Simulation summary

formula & space group & case & method & remark & ΔEf [eV atom⁻¹] \\
\hline
tetragonal Cd4HgSe5 & No. 119 & - & r²SCAN & - & -0.65 \\
B2 TaRu & No. 221 & - & PBE & - & -0.27 \\
hexagonal Nb5MoN6 & No. 187 & - & PBEsol & - & -1.23 \\
LiScMn2O4 & P4/nmm & - & PBE+U & - & -2.31 \\
PbCl2 & - & 2D sheet & PET-MAD-S 1.6 (machine-learned potential) & - & -1.34 \\
WSn2S3Se3 & P3m1 & - & PET-OMat-S (machine-learned potential) & doubtful: it includes the strain energy of another functional's geometry & -0.27 \\
LaBi2FeO6 & R3 & - & SCAN & doubtful: it includes the strain energy of another functional's geometry & -1.87 \\
TiNiGe2Si2 & F222 & - & PBEsol & doubtful: it includes the strain energy of another functional's geometry & -0.19 \\
orthorhombic GaAl2Sb3 & No. 44 & - & PET-OMAD-S (machine-learned potential) & - & -0.12 \\
orthorhombic TiPtSi2 & No. 47 & - & r²SCAN & - & -0.55 \\
Ag2CuSn & P21/m & - & PBE & - & 0.03 \\
orthorhombic NbWCP & No. 51 & - & SCAN & doubtful: it includes the strain energy of another functional's geometry & -0.12 \\
cubic MgZnAl4S8 & No. 216 & - & PBE & - & -1.11 \\
rhombohedral PbSc2NbO6 & No. 155 & - & MACE-MPA-0 (machine-learned potential) & - & -2.64 \\
orthorhombic TiRu2NbO8 & No. 65 & - & LDA & doubtful: it includes the strain energy of another functional's geometry & -2.24 \\
monoclinic MgInTe2I & No. 10 & - & PET-MAD-S 1.6 (machine-learned potential) & - & -0.61 \\